First-principles data

Cs2Rb2Se in R-3m by r²SCAN → net magnetic moment μ 0.00 μB/atom
Tl3NbS4 in I-43m by HSE → theoretical E_g 3.13 eV [experiment: band gap 2.58 eV]
LuScAl6 in Fm-3m by r²SCAN → formation energy from the elements -0.46 eV per atom
LiBaC12 in P6/mmm by r²SCAN → incompressibility 148 GPa
MnPdO4 in P2/c, gap: HSE06, wavelength: 193, thickness: 500 by r2SCAN+U → theoretical E_P at the smallest direct gap 0.04 eV
Ca2TaSi6N11 in P4bm by r²SCAN → net magnetic moment μ 0.00 μB/atom
YFeB2(201) in Pnma by r²SCAN → surface formation energy 1.92 J/m^2
Ta2VO6 in Pbcn by r2SCAN+U → G 77 GPa, tensile modulus 200 GPa
ordered Zr0.5Ti0.5N(100) in I41/amd by r²SCAN → work function φ 2.38 eV
Ge31Si in P3m1, wavelength: 940, thickness: 600, diameter: 5, bias: 1.2, gap: HSE06, bands: hse06 by HSE06, with r2SCAN's spin-orbit correction → theoretical absorber energy bandgap (E_g) in the photodiode 0.62 eV
Mg4RhZn in I422 by r2SCAN-L → mean atomic volume 18.4 A^3/atom
Bi2GeTe4 in R-3m by HSE → theoretical min. direct gap 1.03 eV [experiment: band gap 0.18 eV]
ScTi2B4N in R3m by r²SCAN → net magnetic moment μ 0.00 μB/atom
MoO2F in P3121 by r2SCAN+rVV10 → G 80 GPa, tensile modulus 209 GPa
Li2MgS2 in P-3m1 by HSE → formation energy from the elements -1.49 eV per atom
(BF3)(CF4)2(ClO2F) in P1, (100) facet by r2SCAN+rVV10 → surface formation energy 0.10 J/m^2
orthorhombic AgSCN by r²SCAN → formation energy from the elements 0.22 eV per atom [experiment: AgSCN (C2/c): formation enthalpy 87.91 kJ/mol]
CaIn2P2 in P63/mmc by ensemble Monte Carlo (on r2SCAN's valleys corrected by HSE06) → relative decrease in electron velocity between the peak-velocity field and twice that field 10 %, peak electron drift velocity 0.94 10⁷ cm/s, E-field to attain 90% of max. electron velocity 42 kV/cm, MC-simulated electron mobility μ_n along the applied field 370 cm²/Vs, average carrier energy for electrons under a 100 kV/cm applied field 0.186 eV, average electron velocity over the first 50 nm at 100 kV/cm 1.07 10⁷ cm/s
tetragonal perovskite TiSnO3 in P4mm by r²SCAN → ε_∞ 6.12, minimum optical phonon frequency at q = 0 74 cm-1, ω_max(Γ) with LO–TO splitting 917 cm-1
CsSi8H in P2/m by r²SCAN → mean atomic volume 21.5 A^3/atom
ZnBe2Se3 in I-4m2 by DD-RSH-CAM with spin-orbit coupling → theoretical DD-RSH-CAM minimum direct gap minus fundamental gap 0.31 eV
Ca2CoH6 in Fm-3m by r²SCAN → formation energy from the elements -0.58 eV per atom
ordered Ga0.25Al0.75As in I-42m by r²SCAN → mean atomic volume 22.9 A^3/atom
K3Li2AlGe2S8 in P1 by r²SCAN → incompressibility 12 GPa